Relaxed structures from a DFT study of the gas-phase protolysis Hf(OH)2Cl2 + H2O → Hf(OH)3Cl + HCl

They can include metastable forms and fragments. Learned potentials proposed many of the starting structures.

A free molecule (2 Cl, 2 H, 1 Hf and 2 O atoms, singlet), relaxed in ωB97X-D3(BJ):
7
pbc="F F F"
Hf 0.215 -0.186 0.293
Cl -0.316 -0.166 2.587
Cl 2.176 -1.439 -0.062
O 0.504 1.598 -0.294
H 0.58 2.48 -0.651
O -1.215 -0.988 -0.67
H -1.944 -1.299 -1.202

A free molecule (1 Cl, 3 H, 1 Hf and 3 O atoms, singlet), relaxed in ωB97X-D3(BJ):
8
pbc="F F F"
Hf 0.301 -0.01 -0.078
Cl 2.596 -0.089 -0.681
O -0.31 -1.797 0.252
H -0.698 -2.653 0.414
O -0.691 0.771 -1.52
H -1.25 1.163 -2.185
O 0.114 1.056 1.504
H -0.062 1.559 2.294

The reactants' complex (2 Cl, 4 H, 1 Hf and 3 O atoms, singlet), relaxed in ωB97X-D3(BJ):
10
pbc="F F F"
Hf 0.06 0.292 0.259
Cl 2.094 -0.932 0.677
Cl -2.1 -0.408 1.065
O 0.009 1.151 -1.462
H 0.079 2.022 -1.852
O 0.352 1.74 1.458
H 0.497 2.358 2.17
O -0.301 -1.725 -0.919
H -1.119 -2.152 -0.625
H 0.43 -2.344 -0.772
